Computed values

Compound	Space group	System	Method	Remark	Formation energy [eV]
Cu2 Mg1 Sr1	P6$_{3}$/mmc	neutral Cu antisite on the Mg site, 32-site supercell, all Δμ = 0 relative to the elemental phases	DFT (r2SCAN)	-	0.14
Br4 Cl2 Se1 Tl2	I4/m	neutral Br antisite on the Cl site, 36-site supercell, all Δμ = 0 relative to the elemental phases	OFR2	doubtful: it includes the strain energy of another functional's geometry	0.17
Fe1 Ge2 Y1	R-3m	neutral Y monovacancy, 32-site supercell, all Δμ = 0 relative to the elemental phases	DFT-PBEsol	not the ground state; doubtful	3.42
Ba4SrB3N6	Im-3m	neutral Ba vacancy, 28-atom cell, from the pure elements	SCAN+rVV10	doubtful: it includes the strain energy of another functional's geometry	-0.12